tetragonal Mn<sub>5</sub>GeB<sub>2</sub> in I4/mcm; DFT (r2SCAN); elongation of the equilibrium shape 1; flatness of the equilibrium shape 1.159; share of the equilibrium shape on its main form of face 34 %; mean surface energy of the equilibrium shape 1.91 J/m²; formation energy of a 5 nm particle -0.100 eV per atom; sphericity of the equilibrium shape 0.97
orthorhombic Er<sub>4</sub>PSe<sub>3</sub> in Cmmm; DFT (r2SCAN); elongation of the equilibrium shape 1.01; flatness of the equilibrium shape 1.008; share of the equilibrium shape on its main form of face 65 %; mean surface energy of the equilibrium shape 0.70 J/m²; formation energy of a 5 nm particle -1.864 eV per atom; sphericity of the equilibrium shape 0.81
Ba7Ti2Nb4O21 in R-3m; DFT (r2SCAN); elongation of the equilibrium shape 1; flatness of the equilibrium shape 1.45; share of the equilibrium shape on its main form of face 29 %; mean surface energy of the equilibrium shape 0.89 J/m²; formation energy of a 5 nm particle -3.166 eV per atom; sphericity of the equilibrium shape 0.92
monoclinic Ba<sub>7</sub>Bi<sub>4</sub>O in C2/m; r²SCAN+rVV10; elongation of the equilibrium shape 1.01; flatness of the equilibrium shape 1.03; share of the equilibrium shape on its main form of face 23 %; mean surface energy of the equilibrium shape 0.49 J/m²; formation energy of a 5 nm particle -1.215 eV per atom; sphericity of the equilibrium shape 0.92
tetragonal TaMoN in P4/nmm; DFT (r2SCAN); elongation of the equilibrium shape 1; flatness of the equilibrium shape 1.744; share of the equilibrium shape on its main form of face 47 %; mean surface energy of the equilibrium shape 2.10 J/m²; formation energy of a 5 nm particle -0.649 eV per atom; sphericity of the equilibrium shape 0.82
cubic ScRh<sub>3</sub>B in Pm-3m; DFT (r2SCAN); elongation of the equilibrium shape 1; flatness of the equilibrium shape 1; mean surface energy of the equilibrium shape 2.299 J/m²; formation energy of a 5 nm particle -0.561 eV per atom; sphericity of the equilibrium shape 0.98
bcc sodium; DFT (r2SCAN); elongation of the equilibrium shape 1; flatness of the equilibrium shape 1; share of the equilibrium shape on its main form of face 46 %; mean surface energy of the equilibrium shape 0.241 J/m²; formation energy of a 5 nm particle 0.069 eV per atom; sphericity of the equilibrium shape 0.97 [expt.: mean surface energy = 0.273 J/m² (bcc, polycrystal, ultrasonic measurement)]
orthorhombic LaHf<sub>2</sub>F<sub>11</sub> in Ibam; DFT (r2SCAN); elongation of the equilibrium shape 1.09; flatness of the equilibrium shape 1.129; share of the equilibrium shape on its main form of face 58 %; mean surface energy of the equilibrium shape 0.56 J/m²; formation energy of a 5 nm particle -4.119 eV per atom; sphericity of the equilibrium shape 0.91
tetragonal Ba<sub>3</sub>Mo<sub>2</sub>O<sub>7</sub> in I4/mmm; DFT (r2SCAN); elongation of the equilibrium shape 1; flatness of the equilibrium shape 2.122; share of the equilibrium shape on its main form of face 53 %; mean surface energy of the equilibrium shape 0.79 J/m²; formation energy of a 5 nm particle -2.576 eV per atom; sphericity of the equilibrium shape 0.80
tetragonal YTi<sub>2</sub>Ga<sub>4</sub> in I4/mmm; DFT (r2SCAN); elongation of the equilibrium shape 1; flatness of the equilibrium shape 1.12; mean surface energy of the equilibrium shape 1.47 J/m²; formation energy of a 5 nm particle -0.405 eV per atom; sphericity of the equilibrium shape 0.96
hexagonal Sc<sub>6</sub>FeTe<sub>2</sub> in P-62m; DFT (r2SCAN); elongation of the equilibrium shape 1.46; flatness of the equilibrium shape 1; share of the equilibrium shape on its main form of face 62 %; mean surface energy of the equilibrium shape 0.93 J/m²; formation energy of a 5 nm particle -0.485 eV per atom; sphericity of the equilibrium shape 0.91
orthorhombic Sr<sub>4</sub>Pt<sub>3</sub>Cu in Pmm2; r²SCAN+rVV10; elongation of the equilibrium shape 1; flatness of the equilibrium shape 1.35; share of the equilibrium shape on its main form of face 48 %; mean surface energy of the equilibrium shape 0.764 J/m²; formation energy of a 5 nm particle -0.503 eV per atom; sphericity of the equilibrium shape 0.88
hexagonal ErNiP in P6<sub>3</sub>/mmc; DFT (r2SCAN); elongation of the equilibrium shape 1; flatness of the equilibrium shape 1.082; mean surface energy of the equilibrium shape 1.57 J/m²; formation energy of a 5 nm particle -1.146 eV per atom; sphericity of the equilibrium shape 0.93
monoclinic LiHf<sub>3</sub>As<sub>4</sub> in P2/c; DFT (r2SCAN); elongation of the equilibrium shape 1; flatness of the equilibrium shape 1.01; mean surface energy of the equilibrium shape 0.73 J/m²; formation energy of a 5 nm particle -0.941 eV per atom; sphericity of the equilibrium shape 0.82
tetragonal La<sub>2</sub>RuIn<sub>8</sub> in P4/mmm; r²SCAN+rVV10; elongation of the equilibrium shape 1; flatness of the equilibrium shape 1.04; share of the equilibrium shape on its main form of face 30 %; mean surface energy of the equilibrium shape 1.11 J/m²; formation energy of a 5 nm particle -0.284 eV per atom; sphericity of the equilibrium shape 0.97
tetragonal Hg<sub>4</sub>CdSe<sub>4</sub>S in I-4m2; r²SCAN+rVV10; elongation of the equilibrium shape 1; flatness of the equilibrium shape 1.32; share of the equilibrium shape on its main form of face 31 %; mean surface energy of the equilibrium shape 0.329 J/m²; formation energy of a 5 nm particle -0.242 eV per atom; sphericity of the equilibrium shape 0.91
triclinic BaSrLaBiO<sub>6</sub> in P-1; r²SCAN+rVV10; elongation of the equilibrium shape 1.04; flatness of the equilibrium shape 1.038; share of the equilibrium shape on its main form of face 15 %; mean surface energy of the equilibrium shape 1.11 J/m²; formation energy of a 5 nm particle -2.508 eV per atom; sphericity of the equilibrium shape 0.94
monoclinic CuTaO<sub>3</sub> in C2/m; r²SCAN+U; elongation of the equilibrium shape 1.12; flatness of the equilibrium shape 1.057; share of the equilibrium shape on its main form of face 34 %; mean surface energy of the equilibrium shape 0.78 J/m²; formation energy of a 5 nm particle -2.293 eV per atom; sphericity of the equilibrium shape 0.91
tetragonal RbDySe<sub>4</sub> in P4/nbm; r²SCAN+rVV10 (remark: with most of the surface rearranged); elongation of the equilibrium shape 1; flatness of the equilibrium shape 1.12; share of the equilibrium shape on its main form of face 31 %; mean surface energy of the equilibrium shape 0.52 J/m²; formation energy of a 5 nm particle -1.258 eV per atom; sphericity of the equilibrium shape 0.94
hexagonal Nb<sub>2</sub>SnB in P6<sub>3</sub>/mmc; DFT (r2SCAN); elongation of the equilibrium shape 1.09; flatness of the equilibrium shape 1; share of the equilibrium shape on its main form of face 41 %; mean surface energy of the equilibrium shape 1.97 J/m²; formation energy of a 5 nm particle -0.224 eV per atom; sphericity of the equilibrium shape 0.95
monoclinic Cu<sub>2</sub>MgSiSe<sub>3</sub>S in Cm; r²SCAN+rVV10; elongation of the equilibrium shape 1; share of the equilibrium shape on its main form of face 22 %
tetragonal Hg<sub>3</sub>BeS<sub>4</sub> in I-42m; r²SCAN+rVV10; elongation of the equilibrium shape 1; flatness of the equilibrium shape 1.17; share of the equilibrium shape on its main form of face 59 %; mean surface energy of the equilibrium shape 0.45 J/m²; formation energy of a 5 nm particle -0.358 eV per atom; sphericity of the equilibrium shape 0.92
tetragonal Hf<sub>3</sub>SiO<sub>8</sub> in I-42m; DFT (r2SCAN); elongation of the equilibrium shape 1; flatness of the equilibrium shape 1.08; share of the equilibrium shape on its main form of face 29 %; mean surface energy of the equilibrium shape 1.60 J/m²; formation energy of a 5 nm particle -3.436 eV per atom; sphericity of the equilibrium shape 0.95
orthorhombic Sc<sub>4</sub>Se<sub>3</sub>S in Cmmm; DFT (r2SCAN); elongation of the equilibrium shape 1.01; flatness of the equilibrium shape 1.007; share of the equilibrium shape on its main form of face 67 %; mean surface energy of the equilibrium shape 0.54 J/m²; formation energy of a 5 nm particle -1.792 eV per atom; sphericity of the equilibrium shape 0.81